HSE predicts that Co_Ge in rutile GeO2 in P42/mnm, #136 (charge 0, spin 1/2, about D2h symmetry, nucleus: O with 3 Ge at 1.86 to 1.91 Å, 3.46 Å from the atom with the most spin, mean of 4 alike) has an isotropic ¹⁷O hyperfine constant A_iso of 0.36 MHz, a ¹⁷O anisotropic hfi parameter (A∥ − a)/2 of 0.27 MHz, a ¹⁷O NQCC of 7.92 MHz, an asymmetry parameter of the electric-field-gradient (EFG) tensor of 0.05 and a Voronoi atomic spin population ρ of 0.000 electrons.

DD-PBE0 on HSE06 geometries gives a nearest-neighbor S_O–Cu_i pair in monoclinic HfO2 in P21/c, #14 (charge +2, spin 1/2, on the O site with 3 Hf at a mean 2.08 Å, about C1 symmetry, nucleus: O with 1 Cu at 1.91 Å and 3 Hf at 2.16 to 2.20 Å, 1.91 Å from the atom with the most spin) an isotropic ¹⁷O hyperfine constant A_iso of -46.8 MHz, a ¹⁷O anisotropic hfi parameter (A∥ − a)/2 of -19.5 MHz, a ¹⁷O NQCC of -3.38 MHz and a Voronoi atomic spin population ρ of 0.110 electrons.

HSE gives N on O's site next to Ta on Hf's site in HfZrO4 in Pc (polar orthorhombic phase, Hf and Zr in alternate (001) planes, charge +1, spin 1/2, on the O site with 2 Hf and 1 Zr at a mean 2.11 Å, about C1 symmetry, nucleus: O with 1 Ta at 2.15 Å, 2 Zr at 2.17 to 2.31 Å, 1 Hf at 2.18 Å and 1 O at 2.46 Å, 2.63 Å from the atom with the most spin) (remark: this charge is never the stable one) an isotropic ¹⁷O hyperfine constant A_iso of -19.1 MHz, a ¹⁷O anisotropic hfi parameter (A∥ − a)/2 of -7.55 MHz, a ¹⁷O NQCC of -2.63 MHz, an asymmetry parameter of the electric-field-gradient (EFG) tensor of 0.37, a Voronoi atomic spin population ρ of 0.044 electrons and a s-orbital spin population in the atom's PAW sphere of 0.002 electrons.

DD-PBE0 on HSE06 geometries predicts that Ti on Hf's site next to a vacancy of Si in HfSiO4 in I41/amd (charge -3, spin 1/2, about Cs symmetry, nucleus: O with 1 Si at 1.62 Å and 2 Hf at 2.26 to 2.27 Å, 2.21 Å from the atom with the most spin) has an isotropic ¹⁷O hyperfine constant A_iso of -83.8 MHz, a ¹⁷O anisotropic hfi parameter (A∥ − a)/2 of -13.7 MHz, a ¹⁷O NQCC of -3.90 MHz and a Voronoi atomic spin population ρ of 0.082 electrons.

PBEsol on HSE06 geometries predicts that a nearest-neighbor F_O–Ga_Zr pair in monoclinic ZrO2 in P21/c, #14 (charge -1, spin 1/2, on the O site with 3 Zr at a mean 2.09 Å, about C1 symmetry, nucleus: O with 3 Zr at 2.10 to 2.20 Å and 1 Ga at 2.27 Å, 2.27 Å from the atom with the most spin) (remark: this charge is never the stable one) has an isotropic ¹⁷O hyperfine constant A_iso of -70.7 MHz, a ¹⁷O anisotropic hfi parameter (A∥ − a)/2 of -5.63 MHz and a Voronoi atomic spin population ρ of 0.057 electrons.

HSE predicts that a nearest-neighbor Sn_Ga–Zn_Ga pair in beta-Ga2O3 (charge +1, spin 1/2, on the Ga site with 4 O at a mean 1.84 Å and the Ga site with 6 O at a mean 2.00 Å, about Cs symmetry, nucleus: O with 1 Zn at 2.02 Å and 2 Ga at 2.05 Å, with the most spin) has an isotropic ¹⁷O hyperfine constant A_iso of -51.1 MHz, a ¹⁷O anisotropic hfi parameter (A∥ − a)/2 of -129 MHz, a ¹⁷O NQCC of -13.8 MHz, an asymmetry parameter of the electric-field-gradient (EFG) tensor of 0.01, a Voronoi atomic spin population ρ of 0.874 electrons and a s-orbital spin population in the atom's PAW sphere of 0.013 electrons.

HSE predicts that a nearest-neighbor Ga_Si–Ga_Si pair in quartz (SiO2) in P3221, #154 (charge -1, spin 1/2, about C1 symmetry, nucleus: O with 1 Si at 1.58 Å and 1 Ga at 1.78 Å, 2.91 Å from the atom with the most spin) has an isotropic ¹⁷O hyperfine constant A_iso of -0.98 MHz, a ¹⁷O anisotropic hfi parameter (A∥ − a)/2 of -4.45 MHz, a ¹⁷O NQCC of -5.12 MHz, an asymmetry parameter of the electric-field-gradient (EFG) tensor of 0.49, a Voronoi atomic spin population ρ of 0.023 electrons and a p-orbital spin population in the atom's PAW sphere of 0.021 electrons.

HSE gives a nearest-neighbor W_In–Va_In pair in indium gallium zinc oxide InGaZnO4 in P2/m, #10 (Ga and Zn ordered in rows, charge -1, spin 1/2, on the In site with 6 O at a mean 2.19 Å and the In site with 6 O at a mean 2.19 Å, about C1 symmetry, nucleus: O with 1 W at 1.92 Å, 1 Ga at 1.96 Å and 1 In at 2.23 Å, 1.92 Å from the atom with the most spin) (remark: sensitive to the k-mesh) an isotropic ¹⁷O hyperfine constant A_iso of 2.19 MHz, a ¹⁷O anisotropic hfi parameter (A∥ − a)/2 of -6.82 MHz, a ¹⁷O NQCC of 2.88 MHz, an asymmetry parameter of the electric-field-gradient (EFG) tensor of 0.75, a Voronoi atomic spin population ρ of 0.051 electrons and a p-orbital spin population in the atom's PAW sphere of 0.011 electrons.

r2SCAN on HSE06 geometries gives F on O's site next to Ge on Al's site in α-Al2O3 in R-3c (charge +1, spin 1/2, about C1 symmetry, nucleus: O with 1 Ge at 1.88 Å and 3 Al at 1.89 to 2.05 Å, 1.88 Å from the atom with the most spin) (remark: this charge is never the stable one; in a test radical the isotropic part was over 25% off the all-electron value) an isotropic ¹⁷O hyperfine constant A_iso of -7.42 MHz and a ¹⁷O anisotropic hfi parameter (A∥ − a)/2 of -3.12 MHz.

DD-PBE0 on HSE06 geometries predicts that a nearest-neighbor Li_Mg–Va_O pair in magnesium oxide MgO (charge 0, spin 1/2, about C4v symmetry, nucleus: O with 6 Mg at 2.09 to 2.13 Å, 3.67 Å from the atom with the most spin, mean of 4 alike) has an isotropic ¹⁷O hyperfine constant A_iso of -15.4 MHz, a ¹⁷O anisotropic hfi parameter (A∥ − a)/2 of -2.86 MHz, a ¹⁷O NQCC of -0.56 MHz and a Voronoi atomic spin population ρ of 0.018 electrons.

PBEsol on HSE06 geometries predicts that Rh_Ti in rutile TiO2 (charge +1, spin 1, about Cs symmetry, nucleus: O with 3 Ti at 1.93 to 1.98 Å, 3.53 Å from the atom with the most spin, mean of 2 alike) has an isotropic ¹⁷O hyperfine constant A_iso of -1.49 MHz, a ¹⁷O anisotropic hfi parameter (A∥ − a)/2 of -0.81 MHz, a ¹⁷O NQCC of 1.21 MHz and a Voronoi atomic spin population ρ of 0.018 electrons.

DD-PBE0 on HSE06 geometries gives P_Si in zircon-type ZrSiO4 (charge 0, spin 1/2, about Cs symmetry, nucleus: O with 1 Si at 1.61 Å and 2 Zr at 2.19 to 2.21 Å, 2.21 Å from the atom with the most spin, mean of 2 alike) (remark: this charge is never the stable one) an isotropic ¹⁷O hyperfine constant A_iso of 5.93 MHz, a ¹⁷O anisotropic hfi parameter (A∥ − a)/2 of -1.82 MHz and a Voronoi atomic spin population ρ of 0.041 electrons.